First-principles data

r2SCAN meta-GGA predicts that VCrRhIr (Pmmm) has a mean V Bader volume of 9.3 Å^3, a mean Cr Bader volume of 9.9 Å^3, a mean Rh Bader volume of 16.2 Å^3 and a mean Ir Bader volume of 18.7 Å^3.

r2SCAN meta-GGA predicts that YSc2AuO (P4/mmm) has a mean Y Bader volume of 15.0 Å^3, a mean Sc Bader volume of 12.2 Å^3, a mean Au Bader volume of 38.5 Å^3 and a mean O Bader volume of 11.9 Å^3.

r2SCAN meta-GGA gives Ca3SiO4Br2 (P-1) a mean Ca Bader volume of 13.0 Å^3, a mean Si Bader volume of 2.8 Å^3, a mean O Bader volume of 16.2 Å^3 and a mean Br Bader volume of 36.2 Å^3.

r2SCAN+rVV10 predicts that KZnScCl6 (P-31c) has a mean K Bader volume of 21.6 Å^3, a mean Zn Bader volume of 10.3 Å^3, a mean Sc Bader volume of 9.6 Å^3 and a mean Cl Bader volume of 32.2 Å^3.